An O atom (bonded to 1 In, 1 Ga and 1 Zn; to 1 In, 2 Ga and 1 Zn without the defect; 2.34 Å from the defect) at an O vacancy (charge +2; the missing O was bonded to 1 In, 1 Ga and 1 Zn; nearest metals In at 2.2 Å, Ga at 2.4 Å, Zn at 2.7 Å, Zn at 2.8 Å and In at 3.2 Å) in amorphous InGaZnO4 was studied in HSE06 on r²SCAN geometries (remark: such values missed their lab check; a learned potential made the glass), where its NQCC C_Q for ¹⁷O equals 6.30 MHz.